Calculated properties

Formula & Case & Method & Remark & Result \\
\hline
Si(110) surface with all other surface sites capped by H & reaction GeCl2(g) → GeCl2* (addition to dangling bonds; the Ge atom bridges the two sites) at two bonded surface atoms (bare Si and bare Si), 1.25 nm² supercell & HSE06-D3(BJ)//r2SCAN+rVV10 with a ωB97M-V cluster correction & r2SCAN+rVV10 missed its lab check on barriers; a barrierless path may exist; a lower path may exist & activation barrier (from the adsorbed state) 0.08 eV; transition-state energy (relative to the separated reactants) -0.70 eV; reverse barrier 0.56 eV \\
amorphous SiO2 with 4.1 OH/nm² & reaction O-SiH2I* + H2O → O-SiH2(OH)* + HI (co-reactant's ligand exchange; following O-H* + SiH2I2 → O-SiH2I* + HI; the grafted Si is bonded to one O of the surface), 1.45 nm² supercell & HSE06-D3(BJ)//r2SCAN+rVV10 & r2SCAN+rVV10 missed its lab check on barriers; one patch of a glass that a learned potential made & activation barrier (from the adsorbed state) 0.68 eV; transition-state energy (relative to the separated reactants) 0.19 eV; reverse barrier (from the adsorbed products) 0.78 eV \\
Si(110) surface with all other surface sites capped by H & reaction BH3(g) → BH2* + H* (dissociative adsorption; BH2 goes to the Ge atom and H to the Si atom) at two bonded surface atoms (bare Si and bare Ge), 1.25 nm² supercell & HSE06-D3(BJ)//r2SCAN+rVV10 with a ωB97M-V cluster correction & r2SCAN+rVV10 missed its lab check on barriers & activation barrier (from the adsorbed state) 0.01 eV; transition-state energy (relative to the separated reactants) -1.44 eV; reverse barrier 0.42 eV \\
a-Si3N4 with 4.3 NH2/nm² and 4.3 NH/nm² & reaction Ru(PhEt)(Et-chd) → Ru(PhEt)* + Et-chd (Ru(PhEt)(Et-chd) = (1-ethyl-1,4-cyclohexadiene)(ethylbenzene)ruthenium) at a full inhibitor layer of acetic acid (bound by AcOH + NH2* → C2H3O2* + NH3; 4.3 per nm²), less one molecule per cell,, surface cell area 1.16 nm² & HSE06-D3(BJ)//r2SCAN+rVV10 & not checked against measurements; crowded by its periodic images; from a constrained structure, not a true saddle; its edge-sharing tetrahedra may be unusually reactive; one patch of a glass that a learned potential made; the slab has a lower form & activation barrier (from the adsorbed state) 1.90 eV \\
amorphous HfO2 with 6.7 OH/nm² & reaction C6H15OSi* + H* → C6H16OSi at a full inhibitor layer of butyl(dimethylamino)dimethylsilane (bound by SiMe2(nBu)(NMe2) + H* → SiC6H15* + C2H7N; 2.5 per nm²), surface cell area 1.19 nm² & HSE06-D3(BJ)//r2SCAN+rVV10 & r2SCAN+rVV10 missed its lab check on layers' densities and losses; crowded by its periodic images; one patch of a glass that a learned potential made & activation barrier 0.47 eV \\
bare p(2×2)-reconstructed Ge(100) surface (buckled dimers) & etch step COF2(g) → COF (on 1 Ge) + F (on 1 Ge) (COF2 breaking its C-F bond), cell area 1.28 nm² & RPBE//r2SCAN+rVV10 & not checked against measurements & activation barrier (from the adsorbed state) 0.27 eV; transition-state energy (relative to the separated reactants) 0.47 eV; reverse barrier 1.85 eV; overall barrier (largest rise from any state to a later one) 0.47 eV \\
a-Si2N2O surface with 1.7 NH2 nm⁻², 3.4 OH nm⁻² and 3.4 NH nm⁻² & reaction N-H* + BCl3 → N-BCl2* + HCl, surface cell area 1.18 nm² & HSE06-D3(BJ)//r2SCAN+rVV10 & r2SCAN+rVV10 missed its lab check on barriers; includes a surface proton's move; its edge-sharing tetrahedra may be unusually reactive; one patch of a glass that a learned potential made; the slab has a lower form & activation barrier (from the adsorbed state) 0.77 eV \\
O-terminated TiN(111) with 1 ML O on the sites of the next N layer and H on 1/3 of the O atoms & reaction O-H* + HfCp2Cl2 → O-Hf(C5H5)2Cl* + HCl (HfCp2Cl2 = dichlorobis(cyclopentadienyl)hafnium), surface cell area 0.93 nm² & RPBE//r2SCAN+rVV10 & r2SCAN+rVV10 missed its lab check on barriers; a lower path may exist & activation barrier (from the adsorbed state) 2.32 eV; transition-state energy (relative to the separated reactants) 2.45 eV \\